formula; system; theory; remark; result
the reaction HCOOH* + F* → HCOO* + HF* on Ir(111); -; RPBE//rev-vdW-DF2; not checked against measurements; reaction energy at infinite separation of the adsorbed species -0.58 eV
Si3N4 (amorphous, surface NH2: 4.3 nm⁻², surface NH: 4.3 nm⁻²); etch step (*N)3Si(NH2) + HF(g) + NH3(g) → (*N)2SiF(NH2) + *NH + NH3(g) (HF breaking the Si-N back bond, with NH3 as the proton's relay), at the Si that starts bonded to N at 1.72, N at 1.75, N at 1.77 and N at 1.77 Å, whose 1.77 Å bond breaks, 1.16 nm² cell; r2SCAN+rVV10; "not checked against measurements; its edge-sharing tetrahedra may be unusually reactive; one patch of a glass that a learned potential made; one site of one small amorphous model; the surface is metastable, as it has a lower form"; "ΔE (separated reactants → separated products) -1.23 eV; reaction energy from separated reactants to adsorbed products -1.60 eV; desorption energy E_des of the volatile product 0.38 eV"
Si0.5Ge0.5(100)-(2×1):H (1 H per dimer atom); reaction Si-H* + SiH3Me → Si-SiH2Me* + H2 (SiH3Me = methylsilane), 1.22 nm² cell; optB88-vdW//r2SCAN+rVV10; "not checked against measurements; one random arrangement of the alloy; other bonds change too"; "reaction energy with the products still adsorbed, referenced to the separated reactants -0.35 eV; ΔE_rxn (separated reactants → separated products) -0.29 eV; energy required to desorb the gaseous product 0.06 eV"
decomposition of chemisorbed or physisorbed Rh(CH2CHCH2)3 to surface-bound Rh(CH2CHCH2)2(CH2CHCH) and H on Al/Rh-terminated RhAl(110); -; RPBE//rev-vdW-DF2; this method puts whole depositions too far uphill; reaction energy at infinite separation of the adsorbed species -0.46 eV
CH3C(CH2)O* → CH3C(CH)O* + H* on Cu(111); -; rev-vdW-DF2; not checked against measurements; reaction energy at infinite separation of the adsorbed species 0.39 eV
otherwise H-covered 4H-SiC(0001) with bilayer steps; reaction AlCl3(g) → AlCl2* + Cl* (dissociative adsorption) at two neighbouring atoms of a step's edge (bare C and bare C), 2.62 nm² cell; HSE06-D3(BJ)//r2SCAN+rVV10; not checked against measurements; energy of reaction, from isolated reactants to product -2.19 eV
reaction SiHCl* → SiH* + Cl* on Si-terminated ZrSi2(021) (axes c < a < b); -; optB88-vdW//rev-vdW-DF2; not checked against measurements; reaction energy at infinite separation of the adsorbed species -0.74 eV
AlH2I(a) → AlHI(a) + H(a) on the Al-terminated (110) face of Al3Ta; -; r2SCAN+rVV10//rev-vdW-DF2; this method puts whole depositions too far uphill; reaction energy at infinite separation of the adsorbed species 0.77 eV